With MS2, we obtain for ZnHg2CdTeS3 in Cm (remark: doubtful: it includes the strain energy of another functional's geometry) a CdHg2ZnTe4–CdHg2ZnS4 mixing energy (Cm endmembers as reference) of 54.72 meV atom⁻¹.